| Formula | System | Theory | Remark | Change in the barrier to electrons at the gate electrode (positive when the effective work function goes up) [eV] |
|---|---|---|---|---|
| an N vacancy in a stack of monoclinic HfO2(010) between TiN(001) electrodes | 4.2 Å inside the electrode from interface 1, at a site bonded to 6 Ti, 9.4×10¹³ per cm² | DFT (PBEsol) | one site in one model; only its sign was checked against measurements | 0.00 |